First-principles data

formula & space group & system & method & remark & result \\
\hline
orthorhombic Nb$_{5}$B$_{6}$ & Cmmm & under uniaxial strain of +1.5% in the [010] direction & mBEEF & - & density of states within about 0.4 eV of the Fermi energy 0.289 states/eV per atom \\
hexagonal TiSiC$_{2}$ & P6$_{3}$mc & +1.5% [11$\bar{2}$0] uniaxial strain, lateral dimensions fixed & DFT-PBEsol & doubtful & average electron effective mass 0.67 mₑ \\
tetragonal LuFeNSe & P4/mmm & - & OFR2 & not the ground state & calculated electronic band gap 0.0 eV \\
LiCrS2 & C2/m & - & LAK & - & average electron effective mass 0.77 mₑ \\
orthorhombic MoRh$_{2}$Co & Cmcm & - & PBEsol+DMFT & - & maximum dynamically screened moment of a d shell in the paramagnetic state 0.382 μ_B; max. instantaneous d moment 1.784 μ_B; quasiparticle mass enhancement 1.415 \\
A15 Ti$_{3}$Ir & - & +2.25% [110] uniaxial strain, lateral dimensions fixed & DFT-r2SCAN & - & E$_{strain}$ 3.684 meV atom⁻¹; uniaxial normal stress (compression negative) 3.715 GPa \\
Li5NBr2 & Immm & +3% biaxial strain in the (001) plane, other dimensions held & mTASK & - & calculated electronic band gap 4.8 eV \\
IrS2 & Pa-3 & - & DFT-HSE06 & - & ν$_{VRH}$ 0.281; aggregate compressional wave velocity V$_{P}$ 5.907 km s⁻¹; v$_{t}$ (polycrystal) 3.259 km s⁻¹; Debye temperature (elastic) 436.0 K \\